{"formula": "europium stannate", "sg": "Fd-3m", "xc": "GGA-PBEsol", "density of states within about 0.4 eV of the Fermi level [states/eV per atom]": 0.801, "spin polarisation near the Fermi level [%]": 99.88, "largest spin moment on one atom [μB]": 6.068}
{"formula": "nickel metasilicate", "sg": "C2/c", "xc": "r²SCAN+rVV10", "magnetic moment [μB per atom]": 0.40}
{"formula": "(0001)-oriented Rh2Cu2Zn3 surface", "sg": "R-3m", "case": "12.0 Å film", "xc": "DFT-LDA", "work function [eV]": 4.79}
{"formula": "Ti5Nb5Si6", "sg": "Cm", "case": "neutral vacancy on the silicon sublattice (V_Si) (site 1 of 4), 48-atom cell, from the pure elements", "xc": "MACE-MPA-0 (machine-learned potential)", "formation energy [eV]": 3.68}
{"formula": "tantalum diselenide", "sg": "C2/m", "xc": "HSE06+D3(BJ)", "formation energy [eV per atom]": -0.92}
{"formula": "NbRh", "sg": "P4/mmm", "case": "tungsten atom occupying a niobium lattice site (W_Nb), 12.5% W", "xc": "TM", "density of states within about 0.4 eV of the Fermi level [states/eV per atom]": 0.779}
{"formula": "A15 Ti3Pd", "case": "cadmium atom occupying a palladium lattice site (Cd_Pd), 1 in 8", "xc": "GGA-PBEsol", "density of states within about 0.4 eV of the Fermi level [states/eV per atom]": 1.292}
{"formula": "Pd7Au5", "sg": "C2/m", "xc": "MACE-MPA-0 (machine-learned potential)", "bulk modulus [GPa]": 145}
{"formula": "ZrPd14In", "sg": "P4/mmm", "xc": "r²SCAN+D3(BJ)-ATM", "density of states within about 0.4 eV of the Fermi level [states/eV per atom]": 0.966}
{"formula": "(101)-oriented Mn8Co surface", "sg": "I4/mmm", "case": "12.5 Å film", "xc": "GGA-PBEsol", "remark": "doubtful", "work function [eV]": 4.19}
{"formula": "purple plague (AuAl2)", "sg": "Fm-3m", "case": "Ru substituting for Au, 1 in 8", "xc": "r²SCAN+rVV10", "density of states within about 0.4 eV of the Fermi level [states/eV per atom]": 0.343}
{"formula": "NbMnRuIr", "sg": "F-43m", "xc": "GGA-PBEsol", "formation energy [eV per atom]": -0.21}
{"formula": "(010)-oriented Y6PtZn5 surface", "sg": "Cmmm", "case": "22.3 Å film", "xc": "r2SCAN meta-GGA", "calculated band gap [eV]": 0.00}
{"formula": "RbMgSbBr6", "sg": "P312", "xc": "HSE06 hybrid DFT", "lattice constant a [Å]": 7.134, "lattice constant c [Å]": 7.721}
{"formula": "(001)-oriented Ni8ZnSi2 surface", "sg": "Immm", "case": "10.6 Å film", "xc": "DFT-LDA", "density of states within about 0.2 eV of the Fermi level [states/eV per atom]": 1.065}
{"formula": "(110)-oriented RuWO5 surface", "sg": "Amm2", "case": "4.0 Å film", "xc": "GGA-PBEsol", "remark": "doubtful: the gap is so narrow that the bands may be crossed or inverted", "calculated band gap [eV]": 0.06}
{"formula": "NaCr3O8", "sg": "C2/m", "case": "nitrogen atom occupying an oxygen lattice site (N_O) (site 3 of 3), 1 in 24", "xc": "DFT-LDA", "remark": "doubtful: it includes the strain energy of another functional's geometry", "substitution energy [eV]": 3.55}
{"formula": "(010)-oriented V2Ru surface", "sg": "Cmcm", "case": "12.6 Å film", "xc": "r2SCAN meta-GGA", "density of states within about 0.2 eV of the Fermi level [states/eV per atom]": 0.819}
{"formula": "Mg2HgS3", "sg": "Fdd2", "case": "antimony atom occupying a mercury lattice site (Sb_Hg), 1 in 4", "xc": "HSE06 hybrid DFT", "remark": "doubtful: it includes the strain energy of another functional's geometry", "substitution energy [eV]": 1.79}
{"formula": "Sc2Sb2STe5", "case": "sheet", "xc": "revTPSS", "calculated band gap [eV]": 0.89}
{"formula": "ε-indium monoselenide", "case": "beryllium atom occupying a selenium lattice site (Be_Se) (site 2 of 2), 1 in 16", "xc": "r²SCAN+D3(BJ)", "remark": "doubtful", "net spin moment of the cell [μB]": 0.222, "largest spin moment on one atom [μB]": 0.057}
{"formula": "(100)-oriented Ba6Mg5Ag surface", "sg": "Cmmm", "case": "9.0 Å film", "xc": "HSE06 hybrid DFT", "work function [eV]": 2.49}
{"formula": "NaAsS2", "sg": "C2/c", "case": "(001) surface, 5.5 Å film", "xc": "PET-OMat-S (machine-learned potential)", "surface energy [J/m²]": 0.09}
{"formula": "layered LiRhO2", "sg": "R-3m", "case": "Cd substituting for Li, 1 in 13", "xc": "r²SCAN+rVV10", "remark": "doubtful: the moment doesn't fit the electron count, so bands are partly filled on this k-mesh", "net spin moment of the cell [μB]": 0.854, "largest spin moment on one atom [μB]": 0.075}